We ran r²SCAN+U on Li6Co5(P2O7)4 in P-1 and found that its free energy of adsorbed OH is 1.68 eV, its overpotential of oxygen evolution is 1.07 V, its free energy of the step from OH to O is 2.30 eV and its distance from 1.6 eV of the free energy of the step from OH to O is 0.70 eV. We ran r²SCAN+rVV10 on the Nd5Te7(20-3) surface in No. 12 and found that its work function is 4.1 eV. When the TbNi2B2C(213) surface in No. 139 (ISPIN = 1) is calculated with r2SCAN, the work function is 3.7 eV. When Hf4SnN3 in No. 194 is calculated with r2SCAN, the shear modulus is 111 GPa and the Young's modulus is 282 GPa. We ran HSE06 on calcium disulfate in No. 14 and found that its computed band gap is 7.8 eV. We ran r²SCAN+rVV10 on Hf2MoO6 in No. 14 and found that its volume is 12 Å³/atom. When dicesium trisulfide in No. 36 is calculated with r2SCAN, the depth of the self-trapped electron's level is 1.74 eV, the electron self-trapping energy is 0.50 eV and the self-trapping energy of an electron on a metal or metalloid is 0.00 eV. When Sc6AsS3 in No. 11 is calculated with a learned potential, on slabs that it relaxed and DFT didn't, the mean surface energy of the equilibrium shape, from slabs that a learned potential relaxed and DFT didn't is 1.20 J/m², the share of the equilibrium shape on its main form of face, from slabs that a learned potential relaxed and DFT didn't is 14 %, the flatness of the equilibrium shape, from slabs that a learned potential relaxed and DFT didn't is 1.02, the elongation of the equilibrium shape, from slabs that a learned potential relaxed and DFT didn't is 1.02 and the sphericity of the equilibrium shape, from slabs that a learned potential relaxed and DFT didn't is 0.94. We ran r²SCANh on BaMg40Zn7N32 in No. 44 and found that its volume is 12 Å³/atom. When α-stannous tungstate is calculated with r2SCAN, the electronic permittivity by r2SCAN is 6.71. We ran HSE06 on SrGeSe2 in No. 26 and found that its computed least direct gap is 1.22 eV, its computed band gap with spin-orbit coupling is 1.10 eV, its density is 5.04 g/cm³ and its energy above competing phases is 53 meV/atom. When ferrous hydrazinium sulfate in No. 2 is calculated with r²SCAN+rVV10, the density is 2.45 g/cm³, the energy above competing phases is 110 meV/atom and the cohesive energy is 3.94 eV/atom. We ran r2SCAN on the (001) surface of Na2SnTeO6 in P21/c and found that its ionization potential is 5.7 eV. When ZrCuSiAs in P4/nmm is calculated with r²SCAN+rVV10, the magnetic moment is 0.0 μB/atom. We ran r2SCAN on the (01-12) surface of InF3 in R-3c and found that its surface energy is 0.8 J/m2. When V_Sb^0 in Mg3Pd4Sb in No. 166 is calculated with r2SCAN, the change of the net moment by a vacancy is 0.00 μB.